Calculated properties

Ir in Fm-3m, (111) cleavage with Zr replacing Ir atoms at the fracture plane, 3.91 Zr per nm² or 1 per 4 primitive cells of the plane, neutral cell, cut between atomic planes 2.22 Å apart; RPBE on rescaled r2SCAN geometries (remark: not checked against measurements); change in unrelaxed cleavage energy per Zr atom with respect to the pristine crystal 0.06 eV; ideal cleavage strength (rigid separation, estimated at the opening where the r2SCAN stress peaks) 35.1 GPa; relative change in cohesive strength vs. the pure crystal (estimated at the r2SCAN peak-stress separation) -5.9 %